DFT results

CdHgSTe in P2 (+3% equibiaxial strain in (100)) was studied in PET-OMat-S (machine-learned potential), where its atomic volume equals 29.3 Å^3/atom.

A sheet of IrO2 (+0.5% biaxial strain in its plane) was studied in PBEsol, where its DOS near EF (about ±0.2 eV) equals 0.849 states/eV per atom, its strain energy per atom equals 0.981 meV per atom and its mean in-plane 2D stress (positive = tensile) equals 1.012 N/m.

Within RPBE, Cs₂AuMnCl₆ in P3̄m1 is found to have a DOS near EF (about ±0.2 eV) of 0.508 states/eV per atom, a spin polarisation of the electronic states near the Fermi level of 90.00 % and a maximum local spin moment of 4.166 μ_B.

Within PBEsol, LaCeAl₂Sn₂ in P6̄m2 is found to have an atomic volume of 25.1 Å^3/atom.

Within r²SCAN, KLaHf2O6 in Amm2 is found to have an atomic volume of 13.7 Å^3/atom.

Cd2BeSeTe2 in P3m1 was studied in revPBE+D3(BJ), where its atomic volume equals 27.4 Å^3/atom.

Ag₂CuAl in P2/m was studied in r²SCAN, where its atomic volume equals 15.2 Å^3/atom.

Ti₄CN₃ in C2/m (-0.8% axial strain in the [100] direction) was studied in PBEsol, where its maximum distance from Ti to its first-shell neighbors equals 2.126 Å and its average strain perpendicular to the loading direction equals 0.197 %.